DFT results

Task: estimate the LAK on r2SCAN geometries result for an O atom (bonded to 1 In and 2 Ga; 2.43 Å from the defect) at an O vacancy (charge +2; the missing O was bonded to 3 In and 1 Ga; nearest metals Ga at 2.1 Å, In at 2.3 Å, In at 2.4 Å, In at 2.5 Å and Zn at 3.1 Å) in amorphous InGaZnO4 (a-InGaZnO4) (remark: such values missed their lab check; a learned potential made the glass; includes a lasting rearrangement of the glass).
Answer: ¹⁷O quadrupolar coupling constant C_Q 6.70 MHz